Simulation summary

Q: What does DFT (PBE) give for rhombohedral In3ScO6 [R-3, rhombohedral] (R-3 order with 12% unlike pairs)?
A: The ρ_calc is 6.228 g cm⁻³, the mean nearest-neighbour distance is 2.126 Å, the unit cell dimension a is 5.526 Å and the length of lattice vector c is 29.36 Å.

Q: What does DFT (PBE) give for tetragonal Fe2Pt3 [I4/mmm, tetragonal]?
A: The ρ_calc is 16.17 g cm⁻³, the mean nearest-neighbour distance is 2.670 Å, the unit cell dimension a is 2.739 Å, the length of lattice vector c is 19.09 Å and the mean bond length between the Pt site and its 12 nearest neighbours is 2.745 Å.

Task: estimate the rVV10 result for GeSb2S4 [R3m].
Answer: ρ_calc 4.340 g cm⁻³, mean nearest-neighbour distance 2.689 Å, unit cell dimension a 3.925 Å, length of lattice vector c 38.23 Å and S-site bond distance averaged over the first neighbor shell 2.766 Å

Q: What does PBE+D3(BJ) give for AlB3P4 [P-6m2]?
A: The ρ_calc is 2.167 g cm⁻³, the mean nearest-neighbour distance is 1.980 Å, the unit cell dimension a is 3.430 Å and the mean bond length between the P site and its 3 nearest neighbours is 1.980 Å.